bixbyite In$_{2}$O$_{3}$, As$_{\mathrm{In}}$, indium site of S$_{6}$ point symmetry, charge q = +2, scattering from mobile carriers omitted, [defect] = 1 × 10²⁶ m⁻³; r2SCAN + T-matrix and Boltzmann transport (remark: this method missed its lab check on dopants that give free carriers; the defect's scattering is probably a little low); mean inverse phonon lifetime at 0.5 THz from defect-induced force-constant changes alone: 0.010 ns⁻¹; mean inverse phonon lifetime at 1 THz from defect-induced force-constant changes alone: 0.16 ns⁻¹; mean inverse phonon lifetime at 1.5 THz from defect-induced force-constant changes alone: 0.87 ns⁻¹; mean inverse phonon lifetime at 2 THz from defect-induced force-constant changes alone: 3.2 ns⁻¹; mean inverse phonon lifetime at 3 THz from defect-induced force-constant changes alone: 33 ns⁻¹; mean inverse phonon lifetime at 4 THz from defect-induced force-constant changes alone: 74 ns⁻¹
4H-SiC (space group P63mc), Zr on C's site, 4H polytype, quasi-cubic (k) C site, charge +1, 1 unpaired electron, Zr relaxed off the site, no free-carrier scattering, 1e20 defects/cm³; HSE06 (partly with r2SCAN force constants) + T-matrix and Boltzmann transport (remark: the same calculation in r2SCAN missed its lab check on dopants that give free carriers; the defect's scattering is probably a little low; leaves out scattering by the defect's spin or reorientation; from a small supercell, whose images affect the defect strongly); mean inverse phonon lifetime at 2 THz from defect-induced force-constant changes alone: 0.32 ns⁻¹; mean inverse phonon lifetime at 3 THz from defect-induced force-constant changes alone: 1.7 ns⁻¹; mean inverse phonon lifetime at 4 THz from defect-induced force-constant changes alone: 5.9 ns⁻¹; mean inverse phonon lifetime at 6 THz from defect-induced force-constant changes alone: 71 ns⁻¹; mean inverse phonon lifetime at 8 THz from defect-induced force-constant changes alone: 230 ns⁻¹; mean inverse phonon lifetime at 12 THz from defect-induced force-constant changes alone: 230 ns⁻¹
2H-AlN, Pt$_{\mathrm{Al}}$, q = -3, Pt relaxed off-site, no electron–phonon scattering, defect density 1e20 cm⁻³; PBEsol (partly with r2SCAN force constants) + T-matrix and Boltzmann transport (remark: the same calculation in r2SCAN missed its lab check on dopants that give free carriers; the defect's scattering is probably a little low); mean inverse phonon lifetime at 2 THz from defect-induced force-constant changes alone: 1.5 ns⁻¹; mean inverse phonon lifetime at 3 THz from defect-induced force-constant changes alone: 10 ns⁻¹; mean inverse phonon lifetime at 4 THz from defect-induced force-constant changes alone: 150 ns⁻¹; mean inverse phonon lifetime at 6 THz from defect-induced force-constant changes alone: 230 ns⁻¹; mean inverse phonon lifetime at 8 THz from defect-induced force-constant changes alone: 210 ns⁻¹; mean inverse phonon lifetime at 12 THz from defect-induced force-constant changes alone: 170 ns⁻¹
monoclinic Ga$_{2}$O$_{3}$, Cl$_{\mathrm{O}}$, 1 × 10²⁰ defects per cm³ in charge state +1, on the three-coordinate oxygen site next to two octahedrally coordinated gallium atoms, excluding scattering by free carriers; PBEsol (partly with r2SCAN force constants) + T-matrix and Boltzmann transport (remark: the same calculation in r2SCAN missed its lab check on dopants that give free carriers; the defect's scattering is probably a little low; the longest shear waves are probably too slow); mean inverse phonon lifetime at 1 THz from defect-induced force-constant changes alone: 0.17 ns⁻¹